According to DD-PBE0 on HSE06 geometries, the Mg_Zr–V_O center in monoclinic zirconia (charge +1, spin 1/2, on the O site with 3 Zr at a mean 2.09 Å, about C1 symmetry, nucleus: Zr with 7 O at 2.05 to 2.31 Å, 2.31 Å from the atom with the most spin) (remark: this charge is never the stable one; the isotropic part is numerically unsure by about 3 MHz; the isotropic part lacks core polarization) has an isotropic hyperfine parameter a for zirconium-91 of 8.17 MHz.

At the r2SCAN+rVV10 level, a shorted thin-film capacitor of wurtzite-structured Zn0.67Mg0.33O(0001) with Si-terminated CoSi2(111) as top and bottom electrodes (8 cation planes thick, ordered alloy with zigzag chains of the rarer cation, fluorite-type CoSi2 strained to fit the film, single domain, planes counted from the interface that the polarization points away from) (remark: not checked against measurements; an electrode reconstructed; an interface reacted) shows a layer-resolved out-of-plane cation–anion polar shift (cation layer 1) of 0.67 Å, a layer-resolved out-of-plane cation–anion polar shift (cation layer 2) of 0.62 Å, a layer-resolved out-of-plane cation–anion polar shift (cation layer 3) of 0.62 Å, a layer-resolved out-of-plane cation–anion polar shift (cation layer 4) of 0.62 Å, a layer-resolved out-of-plane cation–anion polar shift (cation layer 5) of 0.62 Å and a layer-resolved out-of-plane cation–anion polar shift (cation layer 6) of 0.61 Å.

At the r2SCAN+rVV10 level, the reaction B-O + CH3OH → B-OCH3 + H-O of one molecule with one B-O bond in borophosphosilicate glass (BPSG) with 3 B and 2 P atoms per 14 Si atoms (Si28B6P4O75 cell) (post-reaction structure for one representative 1.36 Å bond, target B linked to 3 O, leaving-group O linked to 1 B and 1 Si at 124° to that bond) (remark: the glass is a bond-switching model) shows a q_Bader(attacked B) of 2.42 e, an atoms-in-molecules (AIM) net charge of the leaving oxygen of -1.45 e, an AIM charge on the oxygen atom from the reactant molecule of -1.40 e and a Bader charge of the transferred hydrogen of 0.66 e.

At the ωB97X-D3(BJ) level, gaseous CoCp(thf) (name: (cyclopentadienyl)(tetrahydrofuran)cobalt) shows a Hirshfeld charge q(Co) of 0.06 e, a q_Hirshfeld(Cp) of -0.31 e, a q_Hirshfeld(thf) of 0.26 e, a Co Hirshfeld spin population of 1.85, a total Hirshfeld spin population of the C5H5 fragment of 0.10 and a Hirshfeld spin population on the tetrahydrofuran ligand of 0.04.

At the HSE06 level, Ga on Mg's site next to Sc on Mg's site in MgO (Fm-3m) (charge -1, spin 1/2, about C2v symmetry, nucleus: O with 4 Mg at 1.89 to 2.14 Å and 1 Sc at 2.15 Å, 2.15 Å from the atom with the most spin, mean of 2 alike) shows a ¹⁷O HFC principal value A_ii (lowest in magnitude) of -0.55 MHz, an oxygen-17 hyperfine interaction tensor eigenvalue with the middle absolute value of 1.18 MHz, an oxygen-17 hyperfine interaction tensor eigenvalue farthest from zero of -9.15 MHz and a core contribution to the ¹⁷O Fermi contact term of 2.59 MHz.

According to PBEsol on HSE06 geometries, the Y_Al–V_Al center in w-aluminum nitride (charge -1, spin 1, about Cs symmetry, nucleus: Al with 4 N at 1.78 to 1.92 Å, 3.14 Å from the atom with the most spin, mean of 2 alike) has a ²⁷Al quadrupolar coupling constant of -6.28 MHz and a ∫(ρ↑ − ρ↓) dV over the atom's Voronoi cell of 0.003 electrons.

According to HSE06 + transition-state theory with a kT/h prefactor, a regular Si-O bond near the interface of SiO2 on GaN(1-100) (1.3 Å into the amorphous SiO2 from interface 1, total charge 0, reaction: among the atoms of Si-O + a free H atom, a step that forms O-H) (remark: one path at one site in one model; a more direct path may be much lower; not checked against measurements) has a decadic logarithm of the forward rate constant in 1/s, corrected for zero-point energy, at 125 °C of -0.8 and a decadic logarithm of the forward rate constant in 1/s, corrected for zero-point energy, at 400 °C of 5.0.

According to PBEsol ΔSCF on r2SCAN geometries, F on O's site next to Zr on Hf's site in monoclinic HfO2 (P21/c) (charge +1, on the O site with 3 Hf at 2.04 to 2.14 Å, atom: Zr with 6 O at 2.04 to 2.22 Å and 1 F at 2.30 Å, part of the defect) (remark: such values missed their lab check, which had only other elements) has a Zr 3d XPS chemical shift vs. Zr on the Hf site (q = 0) of 0.41 eV.

At the HSE06 on r2SCAN geometries level, Cu_Zn at the Zn core of the 30° Shockley partial dislocation in zinc sulfide (F-43m, No. 216) (Burgers vector 1/6⟨112⟩, line along ⟨110⟩, glide plane (111), core structure: glide set, unreconstructed, one defect per 15.2 Å of line) (remark: not checked against measurements) shows a most stable charge state at the dislocation core with the Fermi level at mid-gap of -1 e, a thermodynamically stable defect charge state in bulk, midgap Fermi level of -1 e and a (0/-1) transition level above the bulk valence band maximum for the defect in bulk material of 1.05 eV.

According to HSE06 on r2SCAN geometries, Se on As's site at the As core of the 90° Shockley partial in GaAs (F-43m) (Burgers vector 1/6⟨112⟩, line along ⟨110⟩, glide plane (111), core structure: glide set, with the double-period reconstruction, one defect per 16.0 Å of line) (remark: not checked against measurements; includes the potential of a charged line, which depends on the cell) has a (+1/-1) transition level above the bulk valence band maximum for the defect at the dislocation core of 0.41 eV, a (-1/-2) transition level above the bulk valence band maximum for the defect at the dislocation core of 0.85 eV and a (-2/-3) transition level above the bulk valence band maximum for the defect at the dislocation core of 0.92 eV.

At the r2SCAN+rVV10 level, the reaction SiHCl3 → SiHCl2* + Cl* (dissociative adsorption) on bare TiN(100) (1.16 nm² cell) (remark: not checked against measurements) shows an E_ads before reaction (negative = bound) of -1.97 eV, a product energy referenced to the separated reactants of -1.83 eV and an energy of reaction from isolated reactants to product, at the best site identified of -2.50 eV.

At the r2SCAN level, an In atom (bonded to 5 O; 3.51 Å from the defect) at an O vacancy (charge 0; the missing O was bonded to 3 In; nearest metals In at 1.6 Å, In at 2.0 Å, In at 2.4 Å, Zn at 3.1 Å and In at 3.5 Å) in a-InZnO (In:Zn = 2:1) (remark: not checked against measurements; a learned potential made the glass; with the core hole its sign may differ) shows an initial-state chemical shift of the In 1s binding energy from its mean in the defect-free film of 0.11 eV and an initial-state In 1s core-level shift (CLS) from the same atom's binding energy in the pristine structure of 0.06 eV.

According to r2SCAN+rVV10, the band of the O-H stretch of hydrogen-bonded OH bonded to two Al (one mode per cell) at the reacting site after the step O-SiMe3* + Al2Me6 → O-Al2Me5* + SiMe4 (earlier: SiMe3(NMe2) binds at O-H and loses NMe2 as HNMe2) on hydroxyl-terminated α-Al2O3(0001) (15.3 μ-OH/nm²) (computational cell 1.4 nm² in area) (remark: such values missed their lab check in r2SCAN+rVV10; the product may have lower forms; rough for a hydrogen-bonded group) has a fundamental frequency in the Morse oscillator model of 3395 cm^-1.

At the optB88-vdW//rev-vdW-DF2 level, HCl* → Cl* + H* on Si-terminated IrSi(011) (b < a < c setting) with 10.2 P/nm² preadsorbed (slab area 1.57 × 10⁻¹⁴ cm² per cell) (remark: the same calculation in rev-vdW-DF2 missed its lab check on clean surfaces' barriers; the surface itself rearranges) shows an intrinsic activation energy of the surface step, from the adsorbed reactant of 0.49 eV, an apparent activation barrier, referenced to the gas-phase reactant of 0.20 eV and a coverage-induced shift of the transition-state energy from its clean-surface value, both relative to the gas phase of 0.46 eV.

According to HSE06 on r2SCAN geometries, a Zn atom (bonded to 4 O at 1.92 to 2.06 Å) in a-InZnO (In:Zn = 1:1) (defect-free, melt-quenched sample 6) (remark: such values missed their lab check; a learned potential made the glass) has a ⁶⁷Zn quadrupole coupling C_Q (eQV_zz/h) of 21.2 MHz.

At the RPBE//rev-vdW-DF2 level, the reaction SiH3Cl* → SiH3* + Cl* on Si-terminated MnP-type RhSi(011) (axes b < a < c) precovered with 4.4 PF3 per nm² (1.58 nm² cell) (remark: an adsorbed state may be short-lived; the reactant is unbound in this method, so this means little) shows an intrinsic activation energy of the surface step, from the adsorbed reactant of 2.21 eV.